First-principles data

Within HSE06 on r2SCAN geometries, an H atom (neighbours Ga at 1.91 Å (which has 4 O), In at 2.43 Å (4 O); nearest O at 2.13 and 2.41 Å) with the most spin in its sphere at interstitial H (charge 0; as H on metal; nearest metals Ga at 1.9 Å, In at 2.4 Å, In at 2.5 Å, In at 2.6 Å and Ga at 2.9 Å) in amorphous mixed oxide of indium, gallium and zinc in the atomic proportions 3:2:1 (remark: a learned potential made the glass; this form is never the stable one in HSE06) is found to have a net s spin on the atom (in its PAW sphere) of 0.281 electrons.

the surface reaction Ru(OH)* + H* = Ru* + H2O* on the (10-11) facet of Ru was studied in r2SCAN+rVV10//rev-vdW-DF2 (remark: the same calculation in rev-vdW-DF2 missed its lab check; the saddle is only one stage's, and another may be higher; DFT didn't follow the whole path), where its activation barrier from the separately adsorbed reactants equals 1.56 eV.

Within r2SCAN ΔSCF on r2SCAN+rVV10 geometries, a Hf atom (bonded to 4 I, and to 2 O of the surface) of intact adsorbed HfI4 on Mo(110), with half a layer of O in threefold hollows (2×1) (coverage 0.89 per nm²) (remark: its lab check passed, but had no case like this; its calibration, in a metal, may not carry over; less sure for a transition metal in a compound) is found to have a core-level Hf 4f7/2 binding energy (from the Fermi level, calibrated to one measured line) of 16.13 eV.

Nb on free-standing graphene with an O_4 divacancy (O substituting rim carbons) was studied in HSE06+rVV10 on r2SCAN+rVV10 geometries (remark: not checked against measurements; leaving the opening costs more; a lower state that displaces an atom of the sheet isn't counted), where its barrier to pass through the sheet from its deepest site equals 1.28 eV.

Within ωB97X-D3(BJ), gaseous TiCl3(OH) (name: trichloro(hydroxo)titanium) is found to have a Ti-Cl distance (center to ligand) of 2.175 Å, a Ti-O distance of 1.746 Å, a smallest Cl-Ti-Cl angle of 109 degrees, a largest Cl-Ti-Cl angle of 110 degrees, a smallest Cl-Ti-O angle of 109 degrees and a largest Cl-Ti-O angle of 110 degrees.

Within RPBE//rev-vdW-DF2, H–N bond scission of NH* to H* + N* over the Si/Ti termination of Ti5Si3(0001) (remark: not checked against measurements; its magnetic state may differ from rev-vdW-DF2's; the program warned about an electronic state) is found to have a reaction energy (each species adsorbed separately) of -1.08 eV.

Within HSE06, the vacancy–O complex (V_C–O_C) in 4H-silicon carbide (in the lowest-lying minimum on its diffusion path) (remark: a rival form or path lies close; not checked against measurements) is found to have a relaxation volume (charge +2, Fermi level at the valence band top) of -2.0 Å³ and a relaxation volume (charge +2, Fermi level at the conduction band bottom) of -1.3 Å³.

Within r2SCAN+rVV10//rev-vdW-DF2, CH3C(C)CH(ads) → CH2C(C)CH(ads) + H(ads) on ε-TaN(10-11) (N termination) (remark: not checked against measurements) is found to have a reaction energy (each species adsorbed separately) of -0.21 eV.

The band of the symmetric Si-C stretch of CH3 bonded to Si (mixed with the motion of the slab's own bonds; one mode per cell) at the reacting site after the step O-H* + SiMe3(OEt) → O-SiMe3* + EtOH on amorphous SiO2 surface model (OH coverage = 4.1 nm⁻²) (slab model with a cell area of 1.5 nm²) was studied in rev-vdW-DF2 (remark: such values missed their lab check in r2SCAN+rVV10; one small patch, and a learned potential made the glass; the product may have lower forms; less sure, as it couples to atoms that were held), where its harmonic wavenumber equals 577 cm-1.

Within r2SCAN-D4//PBE0-D3(BJ), the gas-phase reaction AsBr3 + H2O → AsBr2(OH) + HBr (remark: not checked against measurements) is found to have a reaction enthalpy at 298 K of 30.6 kJ/mol.

a near-interface N dangling-bond defect (N bonded to two Si) with additional H in Si4O5N2/Si(001) (3.7 Å from interface 2 on the amorphous Si4O5N2 side) was studied in r2SCAN (remark: one site in one model; a lower structure may be missing; not checked against measurements), where its binding energy (positive if bound) relative to a free H atom (Fermi level at the VBM of Si) equals 4.78 eV, its binding energy (positive if bound) relative to a free H atom (Fermi level at mid-gap of Si) equals 4.40 eV and its binding energy (positive if bound) relative to a free H atom (Fermi level at the CBM of Si) equals 4.02 eV.

Oxygen displaced off-center from the silicon lattice site in zirconium disilicide (ZrSi2) in Cmcm (Wyckoff 4c site of Si, shortest interatomic distance 2.60 Å (to Si)) was studied in PBEsol (remark: not checked against measurements), where its formation energy relative to that of O's most stable site (extreme Zr-rich limit, where a native defect costs no energy) equals 0.80 eV, its formation energy relative to that of O's most stable site (extreme Si-rich limit, where a native defect costs no energy) equals 2.11 eV and its formation energy relative to that of O's most stable site (chemical potentials midway between their two extremes) equals 0.80 eV.

Within harmonic transition-state theory on rev-vdW-DF2, PH2(a) → PH(a) + H(a) on the Ir(111) facet (remark: this method missed its lab check on barriers) is found to have a log10 of the forward rate constant in s⁻¹ (200 °C) of 10.8, a log10 of the forward rate constant in s⁻¹ (300 °C) of 11.2, a log10 of the forward rate constant in s⁻¹ (400 °C) of 11.4 and a log10 of the backward rate constant in s⁻¹ (300 °C, per site at unit coverages) of 5.2.

Within PBEsol + non-self-consistent spin-orbit coupling on rescaled r2SCAN geometries, a free-standing 0.23 nm thick (110) film of Nb in Im-3m (1 atomic layer) is found to have a density of states at the Fermi level of 1.77 states/(eV atom).

Within harmonic transition-state theory on rev-vdW-DF2, CH2CCHC(CH2)O* dissociation into CH2C(O)CHCCH* + H* on ScSi(010) (Sc/Si termination, c < a < b setting) (remark: this method missed its lab check on barriers) is found to have a log10 of the forward rate constant in s⁻¹ (200 °C) of 2.5, a log10 of the forward rate constant in s⁻¹ (300 °C) of 4.2, a log10 of the forward rate constant in s⁻¹ (400 °C) of 5.5 and a log10 of the backward rate constant in s⁻¹ (300 °C, per site at unit coverages) of 3.7.

Within r2SCAN+rVV10, polar o-ZrO2 with 12.5% of the cations replaced by Fe and 3.12% of the O sites left vacant as compensation (zero pressure, one Zr28Fe4O62 SQS) is found to have a mean Bader charge of Fe of 1.87 e, a mean Bader charge of Zr of 2.68 e and a mean Bader charge of O of -1.33 e.

Li/Nb co-substituted wurtzite GaN with cation-site fractions of 8.33% Li and 8.33% Nb (zero pressure, one Ga40Li4Nb4N48 SQS) was studied in HSE06 (remark: not checked against measurements), where its static permittivity perpendicular to c (at fixed strain) equals 10.81 and its static permittivity along c (at fixed strain) equals 15.75.

Within PBE0-D3(BJ), the gas-phase reaction SiF(CH3)3 → SiF(CH2)(CH3) + CH4 (remark: the same calculation in ωB97M-V missed its lab check on main-group barriers) is found to have an activation enthalpy at 298 K (one step) of 356.1 kJ/mol and an activation entropy at 298 K and 1 bar (one step) of 11 J/(mol K).

Within r2SCAN + Boltzmann transport with a constant relaxation time, TaIr in Pmma (r2SCAN structure, axes b < c < a) (remark: this method missed its lab check on Hall coefficients for a constant mean free path; a component's sign depends on the scattering that is assumed) is found to have an ordinary weak-field Hall coefficient at 295 K (negative if electron-like) (field along a) of 0.840 ×10⁻¹⁰ m³/C, an ordinary weak-field Hall coefficient at 295 K (negative if electron-like) (field along b) of 1.10 ×10⁻¹⁰ m³/C, an ordinary weak-field Hall coefficient at 295 K (negative if electron-like) (field along c) of 0.935 ×10⁻¹⁰ m³/C and an ordinary weak-field Hall coefficient at 295 K (negative if electron-like) (averaged over directions) of 0.959 ×10⁻¹⁰ m³/C.

The extrinsic stacking fault on (111) in BN in F-43m was studied in r2SCAN, where its expansion normal to the fault equals 0.037 Å and its step in an electron's potential energy across the fault (going towards the cation face) equals 0.082 eV.

Within PBE0-D3(BJ)//ωB97X-D3(BJ), the gas-phase ligand exchange MoCl5 + BH3 → MoHCl4 + BH2Cl (remark: not checked against measurements) is found to have a reaction enthalpy at 298 K of -45.0 kJ/mol.

The initial uptake of bis(tert-butylimido)bis(dimethylamido)molybdenum after the inhibitor acetic acid (100 Pa; a layer with a one-molecule gap in each cell wherever it stays) on pristine Mo(110) compared with an amorphous Si3N4 surface carrying 4.3 NH2 and 4.3 NH groups per nm² (p_precursor = 10 Pa) was studied in transition-state theory on r2SCAN+rVV10 (no better than guessing on published processes) (remark: this method missed its lab check on sticking probabilities; first steps on ideal surfaces, not a film's selectivity; one patch of a glass that a learned potential made; the slab has a lower form; this approach missed its lab check on selectivity; uptake on Si3N4 is rough), where its log10 of the uptake rate on Mo(110) over that on Si3N4 (150 °C) equals 5.6.

An In atom (bonded to 4 O; to 5 O without the defect; 2.43 Å from the defect) at an O vacancy holding one H (charge +1; as H on metal; the missing O was bonded to 3 In; nearest metals In at 2.1 Å, In at 2.2 Å, In at 2.4 Å, In at 3.1 Å and In at 3.2 Å) in amorphous mixed oxide of indium, gallium and zinc in the atomic proportions 4:2:3 was studied in HSE06 on r2SCAN geometries (remark: such values missed their lab check, which had only other elements; a learned potential made the glass), where its quadrupole coupling C_Q of ¹¹⁵In equals 209 MHz.

Within transition-state theory on ωB97M-V//r2SCAN+rVV10, the reaction O-H* + MoO2Cl2 → O-MoO2Cl* + HCl at a full inhibitor layer of chlorotrimethylsilane (bound by SiMe3Cl + H* → SiC3H9* + HCl; 2.7 per nm²), less one molecule per cell, on amorphous Al2O3 film surface with an areal OH density of 7.2/nm² (1.11 nm² periodic slab, gas held at 10 Pa) (remark: not checked against measurements; one patch of a glass that a learned potential made; the slab has a lower form; with estimated vibrations) is found to have a Arrhenius activation energy of the reaction from the adsorbed state (400 °C) of 1.19 eV, a log10 of the rate constant of the reaction from the adsorbed state in s⁻¹ (400 °C) of 4.3, a log10 of the reverse rate constant in s⁻¹ (400 °C) of 7.5 and a log10 of the reaction probability per collision (400 °C) of -4.9.

Within TASK on r2SCAN geometries, InGaZnO4 (R3m) with H on 1.56% of the O sites (7.7×10²⁰ cm⁻³) (crystal with Ga and Zn in separate layers, periodic array of neutral dopants, site beside 1 Ga and 3 Zn, at the undoped r2SCAN lattice, no spin-orbit coupling) (remark: the same calculation in HSE06 missed its lab check) is found to have a rise of the absorption edge (undoped host with as many electrons in rigid bands) of 0.922 eV, an optical effective mass (undoped host with as many electrons in rigid bands) of 0.402 m_e and a unscreened plasma energy (undoped host with as many electrons in rigid bands) of 1.62 eV.

Within ωB97M(2)//PBE0-D3(BJ), the gas-phase reaction CH3N(CH3)CHCH2 → CH3NCHCH2 + CH3 is found to have a reaction enthalpy at 298 K of 295.2 kJ/mol.

Within B2GP-PLYP-D3(BJ)//ωB97X-D3(BJ), dissociative ionization of gaseous CH2CN into CHCN + H⁺ + 2 e⁻ by electron impact (parent molecule: cyanomethyl radical) (remark: not checked against measurements; spin-contaminated) is found to have a thermochemical threshold energy at 0 K of 18.03 eV.

Within PBEsol (partly with r2SCAN force constants) + T-matrix and Boltzmann transport, a Br substitutional on O (Br_O) in magnesium oxide (MgO) (net charge +1 per defect, number density 1 x 10^20/cm^3, scattering by free charge carriers excluded) (remark: the same calculation in r2SCAN missed its lab check on dopants that give free carriers; the defect's scattering is probably a little low) is found to have a lattice thermal conductivity at 300 K (with only the defect's force-constant change) of 39.8 W/(m K).

Within PBEsol ΔSCF on r2SCAN geometries, a Ti atom (bonded to 5 N at 2.01 to 2.15 Å; 3.0 Å from the defect's centre; in the electrode's outer plane) at C on O's site (2.7 Å into the amorphous SiO2 from the electrode's outer plane) in a stack of TiN(001)/a-SiO2/TiN(001) stack with 1.7 extra O atoms per nm² (remark: atoms' shifts narrowly missed their lab check; one small model of the interface; atoms move off their sites) is found to have a core-level Ti 2p3/2 binding energy (from the Fermi level, calibrated to one measured line) of 455.61 eV, a core-level Ti 2p binding-energy shift (relative to the mean line inside the electrode without the defect) of 0.07 eV, an initial-state part of the Ti 2p shift (relative to the mean line inside the electrode without the defect) of 0.11 eV and a final-state (screening) part of the Ti 2p shift (relative to the mean line inside the electrode without the defect) of -0.04 eV.

Within a collision-limit estimate on PBE0-D3(BJ) with Lindemann falloff, the gas-phase reaction Ir(acac)(cod) → Ir(acac) + cod (acac: acetylacetonate, cod: 1,5-cyclooctadiene) (remark: not checked against measurements) is found to have a log10 of an upper bound on the rate constant in s⁻¹ (300 °C, in 100 Pa of N2) of -23.9.

The close-packed A-step edge (square microfacet) on the (111) face of cobalt disilicide (CoSi2) (C1 (fluorite), unreconstructed, vicinal plane: (112), terrace: 8.7 Å wide with a complete Si-Co-Si top layer, step: one layer high, edge: most stable in PBEsol at the centre of the chemical potential window, lowest coordination number: 5 (Si), excess over bulk and terraces: 1 Si per period, site: Si with coordination number 7 within 2.76 Å) was studied in PBEsol, where its outward displacement from the bulk site (normal to the vicinal surface) equals -0.07 Å and its mean change in its bond lengths from the bulk equals -2.2 %.

Within ωB97M-V/C-PCM//B3LYP-D4, the aqueous cleavage of the Si-O bond of Si(CH=CH2)(OH)2-OSiH3 (a cluster model of a low-k film or a silane's monolayer) by H3PO4 (extra explicit H2O: 3, etchant: 1 M, path: second alternative to the lowest found, mechanism: associative) (remark: this method missed its lab check) is found to have a Gibbs energy barrier at 25 °C (largest rise from the reactants or any minimum reached first) of 98.0 kJ/mol.